First-principles data

| Compound | Space group | System | Method | Remark | Result | experiment |
|---|---|---|---|---|---|---|
| Ta3VC4 | Pm-3m | -0.8% uniaxial strain along [001] | PET-OMat-S (machine-learned potential) | - | volume 10.7 Å³/atom | - |
| A15 SnV₃ | - | - | DFT-r2SCAN | - | formation energy -0.11 eV/atom | formation enthalpy -66.9 kJ/mol (cubic, 298 K) |
| La2Te2S | R-3m | +3% biaxial strain in the (0001) plane | rev-vdW-DF2 | - | hole mass (harmonic mean over directions) 1.152 m_e; energy relative to the unstrained cell 10.44 meV/atom; mean in-plane stress, positive in tension 1.551 GPa | - |
| CGeSi₆Sn₄ | P1 | - | DFT-r2SCAN | - | longest distance from Sn to its first shell of neighbours 2.651 Å | - |
| Bi₂ZnZr₆ | P6̄2m | - | WC | - | volume 22.1 Å³/atom | - |
| Ga₂IrLa | Cmcm | - | PET-OMat-S (machine-learned potential) | - | bulk modulus 88 GPa | - |
| O₄Sr₂Ta | I4/mmm | - | rSCAN | doubtful: it includes the strain energy of another functional's geometry | formation energy -3.06 eV/atom | - |
| Be4CdTe5 | I-4m2 | - | DFT-HSE06 | - | onset of strong absorption (10 per μm) 3.455 eV; reflectance at 589 nm 22.31 %; refractive index at 589 nm 2.790; extinction coefficient at 589 nm 0.000; refractive index at 193 nm 2.125; extinction coefficient at 193 nm 3.002 | - |
| Co₅In₂Ni | R3m | - | PBEsol+DMFT | - | largest lasting moment of a d shell in the paramagnet 1.189 μB; largest instantaneous moment of a d shell 1.745 μB; mass enhancement of the quasiparticles 2.645 | - |
| AsCs₂F₆Rb | Fm3̄m | (110) plane strained biaxially by -1.2% | DFT-PBEsol | - | theoretical smallest direct gap 4.494 eV | - |
| Au2Cu3 | Fdd2 | - | EAM (force field) | without LO-TO splitting | highest zone-center phonon frequency 208 cm-1 | - |
| Cu₂HfSe₃TeZn | Cm | - | DFT-HSE06 | - | theoretical smallest direct gap 1.448 eV | - |
| Mo2OsTe4 | P-1 | - | DFT-PBEsol | - | volume 24.7 Å³/atom | - |
| Y2Zr2S7 | Fd-3m | - | DFT-PBEsol | without LO-TO splitting | highest zone-center phonon frequency 406 cm-1 | - |
| GaPt₉Sc₂ | P4/mmm | - | DFT (LDA) | - | density of states within about 0.4 eV of the Fermi level 0.567 states/eV per atom | - |
| AlMg₂Y₃ | P3̄m1 | - | vdW-DF-cx | - | formation energy -0.23 eV/atom | - |
| AlAuSc₂ | P4/mmm | - | PET-MAD-S 1.6 (machine-learned potential) | - | elastic constant C44 62.04 GPa; Poisson's ratio (Hill average) 0.311; longitudinal speed of sound in a polycrystal 4.505 km/s; transverse speed of sound in a polycrystal 2.361 km/s; elastic Debye temperature 292.8 K | - |
| CoLiN | Pmn2₁ | (010) plane strained biaxially by +3% | DFT-PBEsol | - | density of states within about 0.2 eV of the Fermi level 0.549 states/eV per atom; energy relative to the unstrained cell 10.14 meV/atom; mean in-plane stress, positive in tension 5.599 GPa | - |
| CaS₃Sn₂ | I4/mmm | - | DFT-PBEsol | without LO-TO splitting | highest zone-center phonon frequency 218 cm-1 | - |
| NbTe₂ | P6₃/mmc | (0001) plane strained biaxially by +1% | r²SCAN+D3(BJ) | - | lattice constant a 3.730 Å; lattice constant c 26.64 Å; density 7.203 g/cm³; mean distance to the nearest neighbour 2.801 Å; shortest distance from Te to its first shell of neighbours 2.797 Å; longest distance from Te to its first shell of neighbours 2.804 Å | unstrained NbTe2 (C2/m): density 7.62 g/cm³ |
| AsCrTi | P6̄2m | - | DFT-PBEsol | - | formation energy -0.66 eV/atom | - |
| LiMgIr4Sn4 | Pmm2 | - | DFT-r2SCAN | - | lattice constant a 4.335 Å; lattice constant b 4.420 Å; lattice constant c 9.650 Å; density 11.45 g/cm³; mean distance to the nearest neighbour 2.672 Å; shortest distance from Mg to its first shell of neighbours 2.745 Å | - |
| infinite-layer NiO₂Y | - | - | r²SCAN+SOC | doubtful | net magnetic moment 0.22 μB/atom | - |
| Ba₂CaTe₃ | P3̄m1 | - | DFT-PBEsol | - | mean electron effective mass 0.35 m_e | - |